Calculated properties

| Formula | System | Functional | Remark | Ionisation energy of occupied level 16, counted from the highest, degenerate levels grouped [eV] | Ionisation energy of occupied level 17, counted from the highest, degenerate levels grouped [eV] | Ionisation energy of occupied level 18, counted from the highest, degenerate levels grouped [eV] | Ionisation energy of occupied level 20, counted from the highest, degenerate levels grouped [eV] |
|---|---|---|---|---|---|---|---|
| gaseous c-C3F6O | name: hexafluoropropylene oxide | G0W0@ωB97X-D3(BJ)//ωB97X-D3(BJ) | not checked against measurements | 26.1 | 35.7 | 39.5 | 41.3 |